Computed values

With DFT-r2SCAN, we obtain for ZnAl₄Sb₄S [R3m] (+1.12% shear deformation between [0001] and [1-100]) an energy relative to the unstrained cell of 0.297 meV/atom and a shear stress of 0.306 GPa.
Calculations on antimony pentoxide [Fdd2] (ε_biax = -2% in the (001) plane) with PET-OMAD-S (machine-learned potential) yield an energy relative to the unstrained cell of 3.207 meV/atom and a mean in-plane stress, positive in tension of -1.774 GPa.
With PET-OMat-S (machine-learned potential), we obtain for Ca₂N₂F [C2/c] (+2% (001) biaxial strain, out-of-plane dimension fixed) an energy relative to the unstrained cell of 5.040 meV/atom and a mean in-plane stress, positive in tension of 2.569 GPa.
With MACE-MPA-0 (machine-learned potential), we obtain for magnesium boron nitride [P4/mmm] (+1.6% (001) biaxial strain, out-of-plane dimension fixed) an energy relative to the unstrained cell of 3.777 meV/atom and a mean in-plane stress, positive in tension of 3.394 GPa.
With PET-MAD-S 1.6 (machine-learned potential), we obtain for molybdenum diarsenide [C2/m] (+6.75% shear deformation between [001] and [010]) an energy relative to the unstrained cell of 20.17 meV/atom and a shear stress of 5.547 GPa.
With DFT-PBEsol, we obtain for Y₆WO₁₂ [R-3] (uniaxially strained by -1.2% along [0001]) an energy relative to the unstrained cell of 1.339 meV/atom and a uniaxial stress, positive in tension of -2.712 GPa.
With DFT-PBEsol, we obtain for Ca₂SF₂ [P-3m1] (+4.5% shear deformation between [0001] and [1-100]) an energy relative to the unstrained cell of 5.269 meV/atom and a shear stress of 2.203 GPa.
With Stillinger-Weber (force field), we obtain for Cd8S6SeTe [R3m] (-1% uniaxial strain along [0001]) an energy relative to the unstrained cell of 0.809 meV/atom and a uniaxial stress, positive in tension of -0.988 GPa.
With PBEsol+D3(BJ)+U, we obtain for MgZnO2 [Cmmm] (+1% biaxial strain in the (001) plane, other dimensions held) an energy relative to the unstrained cell of 1.384 meV/atom and a mean in-plane stress, positive in tension of 2.381 GPa.
With PET-OMat-S (machine-learned potential), we obtain for Rh₆CuNiAl₄ [I4/mmm] (ε_biax = -2.25% in the (100) plane) an energy relative to the unstrained cell of 16.88 meV/atom and a mean in-plane stress, positive in tension of -9.487 GPa.
With PET-OMat-S (machine-learned potential), we obtain for BaIr2Cu [R3m] (-2.4% biaxial strain in the (0001) plane) an energy relative to the unstrained cell of 27.92 meV/atom and a mean in-plane stress, positive in tension of -8.293 GPa.
With r²SCAN+D3(BJ), we obtain for HfZrSnSe₆ [P312] (ε_biax = -1.5% in the (0001) plane) an energy relative to the unstrained cell of 4.906 meV/atom and a mean in-plane stress, positive in tension of -2.066 GPa.